DFT results

We ran ωB97M-V/C-PCM//B3LYP-D4 on the aqueous oxidation of the Si-H bond of Si(OH)F2-H by HO2⁻ (3 further explicit waters, etchant at 1 mol/L, multistep oxidation) (remark: this method missed its lab check; the change with temperature is unreliable; probably too high, as this functional overestimates saddles with a long O-O bond) and found that its log10 k (Eyring, per bond, k in s⁻¹, 80 °C, 1 M etchant) is 0.5.